First-principles data

formula, symmetry, case, method, remark, largest spin moment on one atom [μB]
TlCrO₂Cl₂, Pmm2, -, BEEF-vdW, -, 2.847
GeCr₂VSe₆, R3, "neutral Hᵢ, 40-atom supercell", HSE06 hybrid DFT, doubtful: the result may have an error that comes from the set-up or the analysis, 3.136
CrOCl, -, sheet, LDA+U, -, 2.870
SmSF, P4/nmm, -, HSE06 hybrid DFT, -, 4.961